{"compound": "a-SiO2 (4.1 OH/nm²)", "system": "reaction C8H11O3Si* + H* → C8H12O3Si at a full inhibitor layer of trimethoxy(phenyl)silane (bound by SiPh(OMe)3 + H* → SiC8H11O2* + CH4O; 2.1 per nm²), 1.45 nm² periodic slab model", "method": "transition-state theory on rev-vdW-DF2//r2SCAN+rVV10", "remark": "r2SCAN+rVV10 missed its lab check on layers' densities and losses; one patch of a glass that a learned potential made; the reference surface relaxed to a lower form; the slab has a lower form; with estimated vibrations", "log10 of the forward rate coefficient in s⁻¹ at 250 °C": -2.8}
{"compound": "bare Cu(111) surface", "system": "reaction C4H9S* → C4H9* + S* at a full inhibitor layer of butanethiol (bound by BuSH → C4H9S* + ½ H2; 6.1 per nm²), 1.48 nm² periodic slab model", "method": "transition-state theory on optB88-vdW//r2SCAN+rVV10", "remark": "r2SCAN+rVV10 missed its lab check on layers' densities and losses", "log10 of the forward rate coefficient in s⁻¹ at 250 °C": -0.3}
{"compound": "a-WO3 with 4.1 OH/nm² (W native oxide model)", "system": "reaction C2H5O* → C2H4 + O* + H* at a full inhibitor layer of ethanol (bound by EtOH + OH* → C2H5O* + H2O; 3.4 per nm²), 1.46 nm² periodic slab model", "method": "transition-state theory on ωB97M-V//r2SCAN+rVV10", "remark": "r2SCAN+rVV10 missed its lab check on layers' densities and losses; a lower path may exist; may be too low, as electrons probably enter the slab's coarsely sampled conduction band; one patch of a glass that a learned potential made; with estimated vibrations", "log10 of the forward rate coefficient in s⁻¹ at 250 °C": -5.2}
{"compound": "bare W(110) surface", "system": "reaction C4H10N* → C4H9* + HN* at a full inhibitor layer of butylamine (bound by BuNH2 → C4H10N* + ½ H2; 6.1 per nm²), 1.48 nm² periodic slab model", "method": "transition-state theory on rev-vdW-DF2//r2SCAN+rVV10", "remark": "r2SCAN+rVV10 missed its lab check on layers' densities and losses; with estimated vibrations", "log10 of the forward rate coefficient in s⁻¹ at 250 °C": 1.0}
{"compound": "a-HfO2 (6.7 OH/nm²)", "system": "reaction C2H5S* → C2H4 + S* + H* at a full inhibitor layer of ethanethiol (bound by EtSH + OH* → C2H5S* + H2O; 3.3 per nm²), 1.19 nm² periodic slab model", "method": "transition-state theory on rev-vdW-DF2//r2SCAN+rVV10", "remark": "r2SCAN+rVV10 missed its lab check on layers' densities and losses; one patch of a glass that a learned potential made; the reference surface relaxed to a lower form; with estimated vibrations", "log10 of the forward rate coefficient in s⁻¹ at 250 °C": -4.9}